DFT results

In the lab, Fe3Ga4 (C2/m) shows a density of 7.58 g/cm³ (Fe3Ga4 type, monoclinic, direct density measurement). We ran DFT (r2SCAN) on Fe3Ga4 (space group C2/m) and found that its ρ is 7.73 g/cm^3, its decomposition energy ΔE_d (compound minus competing phases) is -1 meV per atom, its cohesive energy per atom is 3.73 eV per atom and its density of states at the Fermi level is 0.35 per eV per atom. We ran r²SCAN+rVV10 on MgZrBi (space group P4/nmm) and found that its ΔH_f is -0.4 eV per atom. When WFeAl2Si2 (space group Pmma) is calculated with DFT (r2SCAN), the G is 133 GPa and the tensile modulus is 322 GPa. When the LiC32O4N2H33 (101) surface (space group P1) is calculated with r²SCAN+D4, the surface energy per unit area is 0.2 J/m². We ran DFT (r2SCAN) on Sc3MgCu8 (space group P3m1) and found that its net magnetization is 0.0 μ_B/atom. We ran DFT (r2SCAN) on the Mg2CdP2 (111) surface (space group I-42d) and found that its surface energy per unit area is 0.7 J/m². In experiments on Rh2O3 (R-3c), the density is 8.2 g/cm³ (hexagonal, 298 K). When α-rhodium(III) oxide is calculated with r²SCAN+rVV10, the ρ is 8.04 g/cm^3, the decomposition energy ΔE_d (compound minus competing phases) is 15 meV per atom and the cohesive energy per atom is 4.97 eV per atom. We ran DFT (r2SCAN) on the cobalt phosphoselenide (001) surface (space group Pbca) (non-spin-polarized) and found that its IP is 5.1 eV. We ran r²SCAN, from the Fermi surface on MnNi (space group I41/amd) and found that its average plasma frequency is 3.43 eV. When the Ca2HfO4 (100) surface (space group Pmc21) is calculated with DFT (r2SCAN), the surface energy per unit area is 1.0 J/m². We ran DFT (r2SCAN) on NaLaTa2O7 (space group Ima2) and found that its ΔH_f is -3.2 eV per atom. We ran DFT (r2SCAN) on Hf12O23 (space group P1) and found that its net magnetization is 0.0 μ_B/atom. When GdAg8Cd3InSn3Te12S4 (space group Pm) is calculated with r²SCAN+rVV10, the ρ is 5.81 g/cm^3, the decomposition energy ΔE_d (compound minus competing phases) is 112 meV per atom and the cohesive energy per atom is 3.13 eV per atom. When RbTaNb2O8 (space group P1) is calculated with r²SCAN+rVV10, the G is 69 GPa and the tensile modulus is 179 GPa. When IrO2H (space group R-3m) is calculated with DFT (r2SCAN), the K_0 is 235 GPa. We ran DFT (r2SCAN) on Sr3CrN3 (space group P63/m) and found that its ΔH_f is -1.0 eV per atom. When Ge26Te3Se (space group Pm) is calculated with r²SCAN+rVV10, the net magnetization is 0.0 μ_B/atom. When Y8O7(O2)5 (space group P-1) is calculated with r²SCAN+rVV10, the ρ is 5.20 g/cm^3, the decomposition energy ΔE_d (compound minus competing phases) is 32 meV per atom and the cohesive energy per atom is 6.46 eV per atom. We ran HSE06, as a correction to r²SCAN on the (113) surface of Ba4Sr4CaCd3Mo4O24 (space group P-1) (against: GaAs) (remark: about 1.7 eV less on a face of like energy) and found that its ionization energy I from DFT-HSE06 is 6.82 eV and its depth of the HSE06 conduction band minimum below the vacuum level is 3.09 eV. When Th2C (space group R-3m) is calculated with r²SCAN+D4, the ρ is 10.67 g/cm^3, the decomposition energy ΔE_d (compound minus competing phases) is 43 meV per atom and the density of states at the Fermi level is 0.75 per eV per atom. We ran r²SCAN+rVV10 on GaB4As5 (space group C2) and found that its calculated VBM–CBM gap is 1.1 eV. We ran DFT (r2SCAN) on In2AsP (space group Pna21) and found that its net magnetization is 0.0 μ_B/atom. We ran DFT (r2SCAN) on the Cd12Zn3InNTe15 (41-50) surface (space group R3m) and found that its surface energy per unit area is 0.4 J/m². We ran r²SCAN+rVV10 on neutral V_Te in Mg7Zn2As2Te6 (space group P-4m2) (in the tellurium-rich limit) and found that its E_f is 3.5 eV.